Relaxed structures from a DFT study of these cases:
- the reaction Zr(SCH3)* + CH3SH(g) → Zr(SCH3)2* + H* (on O) at a top Zr atom (originally bonded to 6 O) on bare monoclinic ZrO2(-111)
- a top Zr atom (originally bonded to 6 O) carrying 1 SCH3 (the surface has 1 H on its O atoms) on bare monoclinic ZrO2(-111)
- a top Zr atom (originally bonded to 6 O) carrying 2 SCH3 (the surface has 2 H on its O atoms) on bare monoclinic ZrO2(-111)

They can include metastable forms and reference structures, such as a clean host or a free molecule. Learned potentials proposed many of the starting structures, and made any amorphous part.

A slab (C2H8O72S2Zr36), relaxed in r2SCAN+rVV10 with the first 36 atoms held:
120
Lattice="11.9703 0 0 -4.9808 11.1149 0 0 0 27.5" pbc="T T F"
O 8.003 3.232 6
O 2.352 6.937 6
O -3.298 10.642 6
O 10.682 0.442 6.446
O 5.031 4.147 6.446
O -0.619 7.852 6.446
O 4.436 0.532 6.537
O -1.214 4.237 6.537
O 5.106 7.942 6.537
O 8.232 0.659 6.926
Zr 9.528 2.347 6.899
O 2.582 4.364 6.926
Zr 3.877 6.052 6.899
O -3.069 8.069 6.926
Zr -1.773 9.757 6.899
O 1.8 2.027 7.142
O 8.12 5.732 7.142
O 2.47 9.437 7.142
Zr 3.832 2.599 7.155
Zr -1.819 6.304 7.155
Zr 4.501 10.009 7.155
Zr 6.307 0.128 7.431
Zr 0.589 0.353 7.428
Zr 0.657 3.833 7.431
Zr 6.909 4.058 7.428
Zr 6.976 7.538 7.431
Zr 1.258 7.763 7.428
O 5.876 2.143 7.948
O 0.226 5.848 7.948
O 6.546 9.553 7.948
O -0.562 2.257 8.149
O 5.758 5.962 8.149
O 0.108 9.667 8.149
O 8.593 3.098 8.498
O 2.943 6.803 8.498
O -2.708 10.508 8.498
O 3.779 2.97 9.136
O -1.888 6.653 9.138
O 4.439 10.36 9.142
O 6.701 0.215 9.514
O 1.038 3.912 9.522
O 7.368 7.618 9.516
O 0.25 0.312 9.745
O 6.564 4.013 9.734
O 0.914 7.718 9.734
Zr 6.217 9.475 10.037
Zr 5.555 2.066 10.058
Zr -0.134 5.785 10.088
O 4.253 0.48 10.174
O -1.403 4.159 10.243
O 4.921 7.882 10.213
Zr -0.283 2.308 10.325
Zr 6.044 6.009 10.28
Zr 0.399 9.705 10.287
Zr 8.606 3.559 10.498
Zr 2.956 7.309 10.505
Zr -2.677 11.014 10.486
O 9.732 1.714 10.574
O 4.101 5.431 10.599
O -1.555 9.151 10.599
Zr 2.803 3.85 10.744
Zr 8.436 0.14 10.786
Zr -2.8 7.537 10.79
O 1.797 1.897 11.075
O 8.1 5.576 11.087
O 2.447 9.298 11.077
O 7.294 1.985 11.317
O 1.662 5.682 11.292
O -3.993 9.394 11.295
O 4.555 2.934 11.665
O -1.106 6.647 11.661
O 5.242 10.352 11.654
O 6.089 6.518 12.323
O 0.409 10.264 12.295
O -0.232 2.722 12.373
O 8.91 3.633 12.646
O 3.283 7.323 12.644
O -2.413 11.096 12.62
O 8.081 0.043 12.884
O 2.466 3.752 12.868
O -3.19 7.464 12.9
Zr 7.834 5.486 13.229
Zr 1.494 1.775 13.259
Zr 2.085 9.261 13.347
Zr 1.99 5.754 13.392
Zr -3.615 9.478 13.371
Zr 7.725 2.069 13.528
O 0.881 7.569 13.454
Zr 4.524 3.306 13.632
O 6.529 3.929 13.608
Zr 5.211 10.663 13.62
O 0.286 0.151 13.796
O 0.088 5.156 13.783
Zr -1.115 7.056 13.845
Zr 5.033 7.278 13.827
O 5.769 1.569 13.934
Zr -1.321 3.597 13.947
O 6.44 8.87 13.863
Zr -0.515 10.971 13.915
O 9.796 1.524 13.968
O 3.296 1.747 14.346
O -2.386 5.447 14.27
O 3.957 5.378 14.264
O 3.971 9.115 14.334
O -1.773 9.174 14.257
O 1 10.053 14.786
O 0.407 2.698 14.937
O 6.663 6.364 14.906
H 6.478 5.668 15.544
H 0.226 2.086 15.657
H 1.931 7.137 15.736
S 8.807 2.895 15.856
H 1.376 5.414 15.906
C 1.294 6.438 16.303
S -0.419 7.005 16.327
H 8.389 5.193 16.497
H 6.963 4.137 16.808
C 8.052 4.218 16.845
H 1.695 6.409 17.316
H 8.362 4.091 17.881

A slab (C2H8O72S2Zr36), relaxed in r2SCAN+rVV10 with the first 36 atoms held:
120
Lattice="11.9703 0 0 -4.9808 11.1149 0 0 0 27.5" pbc="T T F"
O 8.003 3.232 6
O 2.352 6.937 6
O -3.298 10.642 6
O 10.682 0.442 6.446
O 5.031 4.147 6.446
O -0.619 7.852 6.446
O 4.436 0.532 6.537
O -1.214 4.237 6.537
O 5.106 7.942 6.537
O 8.232 0.659 6.926
Zr 9.528 2.347 6.899
O 2.582 4.364 6.926
Zr 3.877 6.052 6.899
O -3.069 8.069 6.926
Zr -1.773 9.757 6.899
O 1.8 2.027 7.142
O 8.12 5.732 7.142
O 2.47 9.437 7.142
Zr 3.832 2.599 7.155
Zr -1.819 6.304 7.155
Zr 4.501 10.009 7.155
Zr 6.307 0.128 7.431
Zr 0.589 0.353 7.428
Zr 0.657 3.833 7.431
Zr 6.909 4.058 7.428
Zr 6.976 7.538 7.431
Zr 1.258 7.763 7.428
O 5.876 2.143 7.948
O 0.226 5.848 7.948
O 6.546 9.553 7.948
O -0.562 2.257 8.149
O 5.758 5.962 8.149
O 0.108 9.667 8.149
O 8.593 3.098 8.498
O 2.943 6.803 8.498
O -2.708 10.508 8.498
O 3.78 2.972 9.135
O -1.888 6.655 9.138
O 4.44 10.36 9.143
O 6.702 0.215 9.513
O 1.038 3.914 9.521
O 7.368 7.619 9.516
O 0.249 0.312 9.745
O 6.563 4.013 9.735
O 0.913 7.719 9.734
Zr 6.218 9.476 10.037
Zr 5.555 2.067 10.059
Zr -0.134 5.785 10.085
O 4.252 0.48 10.167
O -1.404 4.159 10.237
O 4.922 7.881 10.211
Zr -0.283 2.31 10.326
Zr 6.043 6.009 10.283
Zr 0.399 9.707 10.286
Zr 8.606 3.56 10.498
Zr 2.957 7.312 10.505
Zr -2.676 11.017 10.485
O 9.734 1.711 10.576
O 4.102 5.431 10.602
O -1.556 9.152 10.603
Zr 2.803 3.85 10.742
Zr 8.437 0.14 10.786
Zr -2.801 7.538 10.789
O 1.796 1.9 11.071
O 8.098 5.577 11.087
O 2.447 9.3 11.075
O 7.297 1.984 11.314
O 1.662 5.685 11.289
O -3.995 9.395 11.295
O 4.546 2.925 11.665
O -1.108 6.645 11.66
O 5.244 10.34 11.663
O 6.083 6.521 12.334
O 0.411 10.273 12.294
O -0.23 2.732 12.373
O 8.926 3.633 12.643
O 3.283 7.33 12.64
O -2.405 11.103 12.616
O 8.083 0.044 12.886
O 2.466 3.758 12.866
O -3.19 7.47 12.9
Zr 7.835 5.477 13.229
Zr 1.499 1.783 13.255
Zr 2.087 9.264 13.342
Zr 1.989 5.76 13.384
O 0.88 7.575 13.446
Zr -3.612 9.486 13.366
Zr 7.726 2.071 13.524
O 6.524 3.929 13.542
Zr 4.526 3.317 13.632
Zr 5.217 10.667 13.626
O 0.286 0.16 13.773
O 0.085 5.166 13.789
Zr -1.113 7.061 13.838
Zr 5.034 7.273 13.841
O 5.772 1.577 13.943
Zr -1.321 3.6 13.95
O 6.458 8.881 13.944
Zr -0.511 10.981 13.914
O 9.799 1.522 13.968
O 3.953 5.389 14.249
O 3.298 1.753 14.345
O -2.389 5.459 14.276
O 3.977 9.108 14.329
O -1.781 9.185 14.262
O 1.002 10.055 14.783
O 0.411 2.701 14.934
O 6.674 6.325 14.907
H 7.18 6.849 15.535
H 0.241 2.098 15.664
H 1.921 7.153 15.743
S 8.798 2.912 15.843
H 1.356 5.434 15.918
C 1.28 6.46 16.311
S -0.43 7.04 16.323
H 7.046 4.465 16.485
C 8.053 4.242 16.83
H 8.677 5.133 16.753
H 1.677 6.434 17.325
H 8.023 3.913 17.868

A slab (C2H8O72S2Zr36), relaxed in r2SCAN+rVV10 with the first 36 atoms held:
120
Lattice="11.9703 0 0 -4.9808 11.1149 0 0 0 27.5" pbc="T T F"
O 8.003 3.232 6
O 2.352 6.937 6
O -3.298 10.642 6
O 10.682 0.442 6.446
O 5.031 4.147 6.446
O -0.619 7.852 6.446
O 4.436 0.532 6.537
O -1.214 4.237 6.537
O 5.106 7.942 6.537
O 8.232 0.659 6.926
Zr 9.528 2.347 6.899
O 2.582 4.364 6.926
Zr 3.877 6.052 6.899
O -3.069 8.069 6.926
Zr -1.773 9.757 6.899
O 1.8 2.027 7.142
O 8.12 5.732 7.142
O 2.47 9.437 7.142
Zr 3.832 2.599 7.155
Zr -1.819 6.304 7.155
Zr 4.501 10.009 7.155
Zr 6.307 0.128 7.431
Zr 0.589 0.353 7.428
Zr 0.657 3.833 7.431
Zr 6.909 4.058 7.428
Zr 6.976 7.538 7.431
Zr 1.258 7.763 7.428
O 5.876 2.143 7.948
O 0.226 5.848 7.948
O 6.546 9.553 7.948
O -0.562 2.257 8.149
O 5.758 5.962 8.149
O 0.108 9.667 8.149
O 8.593 3.098 8.498
O 2.943 6.803 8.498
O -2.708 10.508 8.498
O 3.773 2.952 9.131
O -1.885 6.635 9.141
O 4.435 10.361 9.143
O 6.696 0.2 9.514
O 1.032 3.916 9.525
O 7.369 7.624 9.509
O 0.246 0.311 9.742
O 6.558 3.998 9.742
O 0.917 7.721 9.719
Zr 6.208 9.481 10.039
Zr 5.561 2.058 10.057
Zr -0.12 5.799 10.057
O 4.259 0.465 10.206
O 4.921 7.882 10.181
Zr -0.295 2.299 10.35
O -1.385 4.174 10.307
Zr 6.056 5.996 10.274
Zr 0.39 9.697 10.288
Zr 8.606 3.566 10.538
Zr 2.974 7.318 10.495
Zr -2.68 11.004 10.486
O 9.728 1.706 10.573
O 4.107 5.421 10.603
O -1.574 9.145 10.563
Zr 2.811 3.843 10.729
Zr 8.433 0.129 10.79
Zr -2.836 7.537 10.775
O 1.783 1.885 11.088
O 8.101 5.573 11.073
O 2.445 9.287 11.092
O 7.29 1.961 11.311
O 1.677 5.698 11.274
O -4.003 9.402 11.296
O 4.524 2.897 11.648
O -1.062 6.735 11.659
O 5.236 10.35 11.663
O 6.07 6.555 12.276
O 0.391 10.147 12.329
O -0.272 2.67 12.42
H 0.073 4.461 12.535
O 3.268 7.325 12.648
O -2.389 11.058 12.638
O 8.912 3.576 12.685
O 8.077 0.025 12.897
O 2.461 3.751 12.851
O -3.202 7.476 12.852
Zr 1.48 1.751 13.262
O 0.046 5.005 13.346
Zr 7.704 5.514 13.307
Zr 2.121 5.781 13.37
Zr 2.099 9.221 13.389
Zr -3.606 9.463 13.374
Zr 7.698 2.052 13.522
O 6.476 3.862 13.492
Zr 4.502 3.274 13.618
Zr 5.202 10.662 13.638
Zr -1.161 7.025 13.732
O 0.917 7.464 13.729
O 0.286 0.147 13.766
O 5.733 1.519 13.898
Zr 5.154 7.258 13.9
O 6.455 8.922 13.889
Zr -0.509 10.945 13.922
O 9.754 1.515 14.093
Zr -1.431 3.543 14.147
O 3.957 5.345 14.24
O -2.422 5.473 14.191
O -1.744 9.071 14.273
O 3.271 1.727 14.369
O 3.977 9.116 14.361
O 6.647 6.338 14.781
O 1.002 10.037 14.816
O 0.437 2.708 14.918
H 1.654 4.772 15.598
H 0.548 2.435 15.832
S 8.611 2.946 15.893
S -0.544 5.681 16.047
H 1.719 6.558 15.965
C 1.254 5.597 16.212
H 6.799 4.461 16.45
H 8.378 5.229 16.643
C 7.818 4.308 16.796
H 1.555 5.355 17.232
H 7.822 4.047 17.853

A slab (C2H8O72S2Zr36), relaxed in r2SCAN+rVV10 with the first 36 atoms held:
120
Lattice="11.9703 0 0 -4.9808 11.1149 0 0 0 27.5" pbc="T T F"
O 8.003 3.232 6
O 2.352 6.937 6
O -3.298 10.642 6
O 10.682 0.442 6.446
O 5.031 4.147 6.446
O -0.619 7.852 6.446
O 4.436 0.532 6.537
O -1.214 4.237 6.537
O 5.106 7.942 6.537
O 8.232 0.659 6.926
Zr 9.528 2.347 6.899
O 2.582 4.364 6.926
Zr 3.877 6.052 6.899
O -3.069 8.069 6.926
Zr -1.773 9.757 6.899
O 1.8 2.027 7.142
O 8.12 5.732 7.142
O 2.47 9.437 7.142
Zr 3.832 2.599 7.155
Zr -1.819 6.304 7.155
Zr 4.501 10.009 7.155
Zr 6.307 0.128 7.431
Zr 0.589 0.353 7.428
Zr 0.657 3.833 7.431
Zr 6.909 4.058 7.428
Zr 6.976 7.538 7.431
Zr 1.258 7.763 7.428
O 5.876 2.143 7.948
O 0.226 5.848 7.948
O 6.546 9.553 7.948
O -0.562 2.257 8.149
O 5.758 5.962 8.149
O 0.108 9.667 8.149
O 8.593 3.098 8.498
O 2.943 6.803 8.498
O -2.708 10.508 8.498
O 3.766 2.937 9.135
O -1.89 6.633 9.141
O 4.438 10.37 9.145
O 6.696 0.208 9.52
O 1.034 3.897 9.511
O 7.361 7.629 9.508
O 0.243 0.308 9.714
O 6.556 3.996 9.742
O 0.916 7.722 9.731
Zr 6.203 9.472 10.04
Zr 5.565 2.063 10.06
Zr -0.135 5.788 10.086
O 4.258 0.472 10.217
O 4.915 7.884 10.188
Zr -0.289 2.285 10.252
O -1.381 4.155 10.288
Zr 6.049 5.996 10.272
Zr 0.394 9.698 10.292
Zr 8.608 3.579 10.548
Zr 2.965 7.312 10.508
Zr -2.678 11.007 10.487
O 9.746 1.708 10.584
O 4.099 5.414 10.591
O -1.575 9.157 10.559
Zr 2.808 3.838 10.734
Zr 8.433 0.128 10.804
Zr -2.834 7.546 10.774
O 1.726 1.889 11.104
O 8.089 5.584 11.065
O 2.454 9.297 11.086
O 7.311 1.973 11.316
O 1.67 5.68 11.253
O -4.002 9.418 11.292
O 4.522 2.904 11.653
O -1.075 6.746 11.651
O 5.244 10.355 11.671
O 6.043 6.543 12.274
O 0.396 10.14 12.331
O -0.379 2.529 12.444
O 3.21 7.311 12.647
O -2.381 11.071 12.638
O 8.93 3.644 12.698
H 10.859 1.923 12.757
O 2.42 3.7 12.841
O -3.205 7.485 12.845
O 8.08 0.02 12.913
Zr 1.542 1.73 13.299
Zr 7.687 5.539 13.307
Zr 1.977 5.732 13.349
O -0.002 5.096 13.43
Zr 2.099 9.206 13.384
Zr -3.607 9.462 13.381
Zr 7.728 2.074 13.525
O 6.486 3.865 13.497
Zr 4.509 3.287 13.624
O 0.9 7.503 13.749
Zr 5.2 10.616 13.652
O 0.296 0.145 13.791
Zr -1.149 7.015 13.755
O 5.755 1.528 13.899
O 9.83 1.536 13.946
Zr 5.088 7.217 13.894
O 6.444 8.897 13.864
Zr -0.484 10.939 13.938
Zr -1.361 3.762 14.173
O 3.898 5.314 14.208
O -2.483 5.544 14.278
O -1.753 9.099 14.285
O 3.293 1.72 14.394
O 3.969 9.086 14.371
O 6.588 6.317 14.781
O 1.018 10.043 14.824
O 0.463 2.757 14.907
H 1.588 4.877 15.68
H 0.514 2.447 15.815
S 8.699 2.882 15.88
H 1.637 6.638 16.115
S -0.619 5.747 16.173
H 7.142 4.723 16.269
C 1.18 5.668 16.332
C 7.852 4.153 16.865
H 8.606 4.832 17.262
H 1.477 5.382 17.342
H 7.34 3.657 17.688

A slab (C2H8O72S2Zr36), relaxed in r2SCAN+rVV10 with the first 36 atoms held:
120
Lattice="11.9703 0 0 -4.9808 11.1149 0 0 0 27.5" pbc="T T F"
O 8.003 3.232 6
O 2.352 6.937 6
O -3.298 10.642 6
O 10.682 0.442 6.446
O 5.031 4.147 6.446
O -0.619 7.852 6.446
O 4.436 0.532 6.537
O -1.214 4.237 6.537
O 5.106 7.942 6.537
O 8.232 0.659 6.926
Zr 9.528 2.347 6.899
O 2.582 4.364 6.926
Zr 3.877 6.052 6.899
O -3.069 8.069 6.926
Zr -1.773 9.757 6.899
O 1.8 2.027 7.142
O 8.12 5.732 7.142
O 2.47 9.437 7.142
Zr 3.832 2.599 7.155
Zr -1.819 6.304 7.155
Zr 4.501 10.009 7.155
Zr 6.307 0.128 7.431
Zr 0.589 0.353 7.428
Zr 0.657 3.833 7.431
Zr 6.909 4.058 7.428
Zr 6.976 7.538 7.431
Zr 1.258 7.763 7.428
O 5.876 2.143 7.948
O 0.226 5.848 7.948
O 6.546 9.553 7.948
O -0.562 2.257 8.149
O 5.758 5.962 8.149
O 0.108 9.667 8.149
O 8.593 3.098 8.498
O 2.943 6.803 8.498
O -2.708 10.508 8.498
O 3.768 2.974 9.134
O -1.874 6.65 9.133
O 4.442 10.377 9.135
O 6.701 0.217 9.508
O 1.046 3.915 9.526
O 7.365 7.628 9.51
O 0.252 0.324 9.742
O 6.558 4.018 9.74
O 0.907 7.714 9.737
Zr 5.551 2.075 10.042
Zr 6.206 9.485 10.035
Zr -0.085 5.767 10.06
O 4.254 0.465 10.159
O -1.388 4.166 10.238
O 4.919 7.881 10.192
Zr 6.027 6.022 10.323
Zr 0.404 9.711 10.282
Zr -0.284 2.314 10.35
Zr 8.603 3.582 10.497
Zr 2.951 7.303 10.513
Zr -2.671 11.013 10.486
O 9.747 1.73 10.602
O 4.098 5.424 10.606
O -1.548 9.134 10.61
Zr -2.843 7.554 10.722
Zr 8.438 0.15 10.773
Zr 2.792 3.864 10.78
O 1.792 1.887 11.087
O 8.094 5.597 11.066
O 2.453 9.304 11.062
O 7.313 1.995 11.294
O 1.656 5.691 11.321
O -3.998 9.407 11.284
O 4.508 2.875 11.631
O -1.114 6.619 11.638
O 5.242 10.358 11.636
O 0.452 10.29 12.293
O -0.201 2.778 12.442
O 6.088 6.565 12.366
O 8.963 3.683 12.637
O 3.322 7.354 12.611
O -2.357 11.056 12.627
O -3.183 7.476 12.815
O 8.103 0.065 12.862
O 2.445 3.746 12.912
Zr 7.791 5.517 13.22
Zr 1.571 1.75 13.25
O 6.55 3.904 13.348
Zr 2.139 9.255 13.327
O 0.868 7.599 13.405
Zr -3.616 9.451 13.367
Zr 7.757 2.092 13.487
Zr 2.086 5.807 13.53
Zr 4.574 3.274 13.583
Zr -1.111 7.053 13.592
Zr 5.245 10.705 13.598
O 0.302 0.165 13.673
O 6.47 8.881 13.929
Zr -0.464 10.957 13.916
O 5.846 1.544 13.979
O 9.808 1.56 14.002
Zr -1.326 3.644 13.961
O 0.134 5.238 14.003
O 4.163 5.227 14.033
Zr 4.952 7.271 13.96
O -1.719 9.071 14.24
O 3.351 1.698 14.338
O -2.349 5.535 14.261
O 4.008 9.208 14.315
O 1.031 10 14.801
O 6.686 6.317 14.923
O 2.939 6.895 15.214
S 0.4 2.488 15.602
H 6.637 5.665 15.632
H 2.497 7.635 15.648
S 8.491 3.34 15.8
H 2.37 3.904 15.82
H 7.944 0.975 16.226
C 1.443 3.763 16.379
H 0.913 4.71 16.447
H 9.627 1.386 16.66
C 8.596 1.735 16.67
H 1.706 3.421 17.379
H 8.269 1.892 17.696

A slab (C2H8O72S2Zr36), relaxed in r2SCAN+rVV10 with the first 36 atoms held:
120
Lattice="11.9703 0 0 -4.9808 11.1149 0 0 0 27.5" pbc="T T F"
O 8.003 3.232 6
O 2.352 6.937 6
O -3.298 10.642 6
O 10.682 0.442 6.446
O 5.031 4.147 6.446
O -0.619 7.852 6.446
O 4.436 0.532 6.537
O -1.214 4.237 6.537
O 5.106 7.942 6.537
O 8.232 0.659 6.926
Zr 9.528 2.347 6.899
O 2.582 4.364 6.926
Zr 3.877 6.052 6.899
O -3.069 8.069 6.926
Zr -1.773 9.757 6.899
O 1.8 2.027 7.142
O 8.12 5.732 7.142
O 2.47 9.437 7.142
Zr 3.832 2.599 7.155
Zr -1.819 6.304 7.155
Zr 4.501 10.009 7.155
Zr 6.307 0.128 7.431
Zr 0.589 0.353 7.428
Zr 0.657 3.833 7.431
Zr 6.909 4.058 7.428
Zr 6.976 7.538 7.431
Zr 1.258 7.763 7.428
O 5.876 2.143 7.948
O 0.226 5.848 7.948
O 6.546 9.553 7.948
O -0.562 2.257 8.149
O 5.758 5.962 8.149
O 0.108 9.667 8.149
O 8.593 3.098 8.498
O 2.943 6.803 8.498
O -2.708 10.508 8.498
O 3.765 2.979 9.141
O -1.881 6.635 9.136
O 4.452 10.394 9.132
O 6.696 0.205 9.51
O 1.056 3.915 9.531
O 7.361 7.625 9.501
O 6.555 4.013 9.732
O 0.909 7.704 9.747
O 0.267 0.34 9.755
Zr 6.206 9.489 10.031
Zr 5.545 2.074 10.066
Zr -0.096 5.758 10.05
O 4.254 0.456 10.172
O 4.914 7.896 10.172
O -1.39 4.17 10.253
Zr 6.04 6.004 10.284
Zr 0.398 9.699 10.281
Zr -0.273 2.33 10.363
Zr 8.596 3.591 10.514
Zr 2.966 7.316 10.512
Zr -2.669 11.012 10.485
O 9.761 1.732 10.618
O 4.097 5.44 10.611
O -1.57 9.125 10.587
Zr -2.86 7.532 10.732
Zr 8.44 0.154 10.76
Zr 2.859 3.84 10.813
O 1.81 1.913 11.138
O 8.071 5.595 11.073
O 2.46 9.308 11.055
O 7.32 1.984 11.278
O 1.642 5.663 11.324
O -4.014 9.395 11.278
O 4.528 2.869 11.646
O 5.246 10.351 11.648
O -1.116 6.636 11.651
O 6.04 6.575 12.299
O 0.414 10.181 12.304
O -0.174 2.8 12.458
O 8.933 3.666 12.646
O 3.258 7.348 12.632
O -2.389 11.025 12.602
O -3.22 7.478 12.829
O 8.099 0.052 12.858
O 2.626 3.839 13.056
Zr 1.543 1.757 13.278
Zr 7.66 5.535 13.328
Zr 2.131 9.254 13.345
Zr -3.612 9.474 13.344
O 6.518 3.832 13.386
Zr 1.911 5.83 13.42
Zr 7.749 2.071 13.481
O 0.823 7.599 13.546
Zr -1.2 7.031 13.614
Zr 5.216 10.726 13.604
O 0.307 0.203 13.717
Zr 4.61 3.055 13.774
O 5.83 1.416 13.887
O 0.034 5.231 13.917
Zr 5.083 7.383 13.899
O 6.47 8.964 13.936
Zr -0.506 10.846 13.936
O 9.805 1.571 13.977
Zr -1.398 3.646 13.974
O -2.426 5.545 14.322
O -1.764 9.057 14.27
O 3.993 9.213 14.336
O 3.322 1.523 14.367
O 3.468 6.143 14.81
O 6.484 6.262 14.789
O 1.029 9.983 14.815
H 3.81 5.358 15.333
O 4.73 4.059 15.528
S 0.547 2.85 15.566
H 5.513 4.628 15.618
S 8.685 2.928 15.834
H -0.062 0.549 16.044
H 7.777 5.138 16.373
C 0.081 1.454 16.633
C 7.876 4.178 16.876
H 11.125 1.707 17.146
H 6.893 3.811 17.168
H 0.879 1.291 17.355
H 8.486 4.302 17.769

A slab (C2H8O72S2Zr36), relaxed in r2SCAN+rVV10 with the first 36 atoms held:
120
Lattice="11.9703 0 0 -4.9808 11.1149 0 0 0 27.5" pbc="T T F"
O 8.003 3.232 6
O 2.352 6.937 6
O -3.298 10.642 6
O 10.682 0.442 6.446
O 5.031 4.147 6.446
O -0.619 7.852 6.446
O 4.436 0.532 6.537
O -1.214 4.237 6.537
O 5.106 7.942 6.537
O 8.232 0.659 6.926
Zr 9.528 2.347 6.899
O 2.582 4.364 6.926
Zr 3.877 6.052 6.899
O -3.069 8.069 6.926
Zr -1.773 9.757 6.899
O 1.8 2.027 7.142
O 8.12 5.732 7.142
O 2.47 9.437 7.142
Zr 3.832 2.599 7.155
Zr -1.819 6.304 7.155
Zr 4.501 10.009 7.155
Zr 6.307 0.128 7.431
Zr 0.589 0.353 7.428
Zr 0.657 3.833 7.431
Zr 6.909 4.058 7.428
Zr 6.976 7.538 7.431
Zr 1.258 7.763 7.428
O 5.876 2.143 7.948
O 0.226 5.848 7.948
O 6.546 9.553 7.948
O -0.562 2.257 8.149
O 5.758 5.962 8.149
O 0.108 9.667 8.149
O 8.593 3.098 8.498
O 2.943 6.803 8.498
O -2.708 10.508 8.498
O 3.766 2.965 9.138
O -1.878 6.641 9.135
O 4.441 10.374 9.136
O 6.699 0.217 9.509
O 1.046 3.913 9.527
O 7.365 7.623 9.511
O 0.253 0.323 9.743
O 6.561 4.019 9.737
O 0.904 7.71 9.738
Zr 5.551 2.074 10.044
Zr 6.205 9.483 10.033
Zr -0.086 5.763 10.062
O 4.256 0.467 10.179
O 4.922 7.883 10.207
O -1.388 4.164 10.252
Zr 6.026 6.018 10.321
Zr 0.404 9.706 10.282
Zr -0.283 2.312 10.351
Zr 8.602 3.575 10.499
Zr 2.948 7.301 10.51
Zr -2.672 11.008 10.486
O 9.743 1.73 10.598
O 4.092 5.427 10.587
O -1.553 9.128 10.6
Zr -2.845 7.546 10.727
Zr 8.435 0.152 10.776
Zr 2.796 3.865 10.784
O 1.797 1.884 11.09
O 8.091 5.586 11.081
O 2.455 9.303 11.057
O 7.305 1.999 11.299
O 1.656 5.687 11.322
O -4 9.4 11.285
O 4.544 2.919 11.641
O -1.117 6.619 11.641
O 5.253 10.372 11.634
O 0.44 10.25 12.293
O -0.206 2.756 12.437
O 6.075 6.511 12.366
O 3.307 7.347 12.607
O -2.372 11.043 12.622
O 8.926 3.678 12.651
O -3.189 7.463 12.824
O 8.102 0.056 12.862
O 2.446 3.735 12.906
Zr 7.783 5.507 13.238
Zr 1.559 1.75 13.251
Zr 2.128 9.248 13.331
O 0.862 7.586 13.434
Zr -3.616 9.446 13.366
Zr 7.753 2.071 13.52
Zr 2.084 5.797 13.535
Zr 4.56 3.253 13.605
O 6.57 3.893 13.59
Zr -1.116 7.036 13.599
Zr 5.248 10.691 13.596
O 0.317 0.161 13.748
O 5.823 1.508 13.92
O 0.121 5.22 13.948
O 6.456 8.872 13.886
Zr -0.475 10.94 13.911
O 9.822 1.556 13.984
Zr -1.337 3.639 13.962
O 4.156 5.22 14.028
Zr 4.934 7.272 13.952
O -1.733 9.058 14.25
O 3.349 1.669 14.333
O -2.365 5.527 14.304
O 4.005 9.207 14.313
O 1.022 9.991 14.8
O 6.658 6.372 14.936
O 2.955 6.895 15.21
S 0.564 2.826 15.57
H 6.47 5.667 15.565
H 2.515 7.629 15.654
S 8.732 2.888 15.855
H 11.105 0.979 16.198
H 0.86 0.616 16.509
C 0.083 1.377 16.557
H 8.218 5.144 16.578
H 6.784 4.066 16.687
C 7.864 4.146 16.837
H -0.042 1.703 17.588
H 8.069 3.962 17.891
